DFT results

| Crystal | System | Method | Dipole moment [D] | HOMO energy [eV] | Computed HOMO-LUMO gap [eV] | Zero-point energy [kJ/mol] | Standard entropy at 298 K [J/(mol K)] | Harmonic wavenumber of the strongest infrared band [cm-1] |
|---|---|---|---|---|---|---|---|---|
| gaseous ZrI3 | - | PBE0-D3(BJ) | 0.00 | -6.23 | 3.33 | 4.8 | 391 | 265 |
| gaseous Zr(NMe2)4(C2H4) | - | PBE0-D3(BJ) | 0.21 | -5.71 | 5.43 | 989.1 | 719 | 2958 |
| gaseous Fe(mmp)2 | mmp: 1-methoxy-2-methyl-2-propoxo | PBE0-D3(BJ) | 0.01 | -5.43 | 5.06 | 834.0 | 603 | 1007 |
| gaseous Hf(OH)2 | - | PBE0-D3(BJ) | 2.17 | -4.93 | 3.44 | 66.0 | 303 | 4008 |